Co2AlSi (space group P4/mmm, #123) / r2SCAN meta-GGA / electronic DOS at the Fermi energy: 0.24 per eV per atom
La4Zn2Al (space group R-3m, #166) / r2SCAN meta-GGA / electronic DOS at the Fermi energy: 0.75 per eV per atom
BaSrAgIn (space group Amm2, #38) / r2SCAN meta-GGA / electronic DOS at the Fermi energy: 0.81 per eV per atom
TaMoSi (space group P-62m) / r2SCAN meta-GGA / electronic DOS at the Fermi energy: 0.31 per eV per atom
GaV4N2S (space group P-6m2, #187) / r2SCAN meta-GGA / electronic DOS at the Fermi energy: 0.67 per eV per atom
Ca4RhCu (space group C2/c) / r2SCAN meta-GGA / electronic DOS at the Fermi energy: 0.53 per eV per atom
CuNiSeS (space group R3m) / r2SCAN meta-GGA / electronic DOS at the Fermi energy: 0.69 per eV per atom
La2PtCu3Ge4 (space group P-4m2, #115) / r2SCAN meta-GGA / electronic DOS at the Fermi energy: 0.33 per eV per atom
PdTeSe4 (space group C2/m, #12) / r2SCAN+rVV10 / electronic DOS at the Fermi energy: 0.096 per eV per atom
Y2RuGa4Ge2 (space group I4/mmm, #139) / r2SCAN meta-GGA / electronic DOS at the Fermi energy: 0.38 per eV per atom
D03 PrMg3 / r2SCAN meta-GGA / electronic DOS at the Fermi energy: 0.45 per eV per atom
Tl4VSe4 (space group I-42m, #121) / r2SCAN+rVV10 / electronic DOS at the Fermi energy: 0.25 per eV per atom
CaCuAlGe2 (space group I-4m2, #119) / r2SCAN meta-GGA / electronic DOS at the Fermi energy: 0.35 per eV per atom
Ag3Au4Ga (space group I4/mmm, #139) / r2SCAN meta-GGA / electronic DOS at the Fermi energy: 0.25 per eV per atom
Y2Rh6C (space group Fm-3m, #225) / r2SCAN meta-GGA / electronic DOS at the Fermi energy: 0.68 per eV per atom
Hf3Zr3CoAs2 (space group P-62m, #189) / r2SCAN meta-GGA / electronic DOS at the Fermi energy: 0.67 per eV per atom
Rh2ZrSb (space group P6_3/mmc, #194) / r2SCAN meta-GGA / electronic DOS at the Fermi energy: 0.55 per eV per atom
La5ZnSn3 (space group P6_3/mcm, #193) / r2SCAN meta-GGA / electronic DOS at the Fermi energy: 0.73 per eV per atom
NbRu2Au (space group P4/mmm) / r2SCAN meta-GGA / electronic DOS at the Fermi energy: 0.53 per eV per atom
Hf2TiIr3 (space group Immm, #71) / r2SCAN meta-GGA / electronic DOS at the Fermi energy: 0.36 per eV per atom
ScB4 (space group P4/mbm, #127) / r2SCAN meta-GGA / electronic DOS at the Fermi energy: 0.11 per eV per atom
Au3Zn (space group Cmce, #64) / r2SCAN meta-GGA / electronic DOS at the Fermi energy: 0.19 per eV per atom
AuGe2Se2 (space group C2/m, #12) / r2SCAN+rVV10 / electronic DOS at the Fermi energy: 0.23 per eV per atom
ZrFe5Ga7 (space group Imm2, #44) / r2SCAN meta-GGA / electronic DOS at the Fermi energy: 0.44 per eV per atom